Calculated properties

| Compound | Space group | System | Method | Remark | Result |
|---|---|---|---|---|---|
| NiSi(010) (clean surface, Pnma indexing, b = shortest axis) | - | O atom (bonded to 2 Si of the surface) of adsorbed atomic O, 0.89 nm⁻² coverage | RPBE ΔSCF on r²SCAN+rVV10 geometries | not checked against measurements; the thin slab distorts; the surface is metastable, as it has a lower form; a bond of the surface opens | core-level O 1s binding-energy shift (relative to O bonded to 2 H in gaseous H2O, after adding the adsorbate-free surface's work function) -4.97 eV |
| α-quartz SiO2(10-10) with 7.6 vicinal silanols per nm² | - | etch step (*O)3Si(OH) + HF(g) + NH3(g) → (*O)2SiF(OH) + *OH + NH3(g) (HF breaking the Si-O back bond, with NH3 as the proton's relay), in-plane cell area of 1.31 nm² | RPBE//r²SCAN+rVV10 | not checked against measurements; a better way to the gas may need less | desorption energy of the gaseous product 0.08 eV |
| monoclinic indium gallium zinc oxide (InGaZnO4) | P2/m | pair made of a substitutional Sn impurity at the In site and a vacant Ga site (SnIn–VGa), Ga and Zn ordered in rows, charge -1, spin 1/2, on the In site with 6 O at a mean 2.19 Å, about C1 symmetry, nucleus: Ga with 5 O at 1.81 to 2.14 Å, 2.14 Å from the atom with the most spin | r²SCAN on HSE06 geometries | - | quadrupole coupling eQVzz/h of ⁶⁹Ga -17.8 MHz; net spin on the atom (in its Voronoi cell) -0.007 electrons |
| free-standing 2H-MoS2 monolayer with an adsorbed Zr atom | - | - | HSE | the same atoms are lower as another defect; such sites, shapes and spins missed their lab check | distance from the Zr atom to its nearest neighbour, S (charge -1) 2.31 Å; height of the Zr atom above the sheet's outer atomic plane (charge -1) 1.17 Å; Bader charge of the Zr atom (charge -1) 1.47 e |